DFT results

Task: estimate the PBE0@PBE result for ordered In0.375Al0.625N (#156).
Answer: calculated smallest direct gap 2.123 eV

Experimentally, CaO (NaCl type, Fm-3m) at ambient pressure has a smallest direct gap of 6.88 eV (single crystal, 2 K, direct gap at X point).
Q: What does HSE06@PBE give for rock-salt CaO (Fm-3m) (at 12 GPa)?
A: The calculated smallest direct gap is 5.973 eV.